First-principles data

Compound	Symmetry	Case	Method	Remark	Computed electronic band gap [eV]	measured
Ir₂Nb₂SiGe	P6̄m2, No. 187	-	r²SCAN	-	0.0	-
TiHfGe₄	Amm2, No. 38	-	PBEsol+DMFT	-	0.0	-
Zn2GaAl	C2/m	-	HSE06	-	0.0	-
Ti₂LiNaS₄	P2/m, No. 10	m/n superlattice, m = 1, n = 1	HSE06	-	0.0	-
Sn₂Ge₂SeSTe₂	Pm, No. 6	m/n superlattice, m = 1, n = 1	r²SCAN	-	0.5	-
BaPbZn2Sb2F2	P4mm	1 + 1 superlattice	vdW-DF-C09	doubtful: the gap is so narrow that the bands may be crossed or inverted	0.1	-
Mg₂Mo₂TiZrC₂	P3m1, No. 156	m/n superlattice, m = 2, n = 2	OFR2	-	0.0	-
A15 PdV₃	-	-	LDA+SOC	-	0.0	band gap 0 eV (A15, a metal, no gap)
Hf₂SiGeO₈	P2/c, No. 13	m/n superlattice, m = 2, n = 2	SCAN	-	5.7	-
Hf₆CN	P312, No. 149	-	HSE06	-	0.0	-
AuSn	P6/mmm, No. 191	m/n superlattice, m = 2, n = 2	PBEsol	-	0.0	AuSn (B8_1, P63/mmc): band gap 0 eV (a metal, no gap)
VHfSe₄	P3̄m1, No. 164	m/n superlattice, m = 1, n = 1	r²SCAN+SOC	-	0.0	-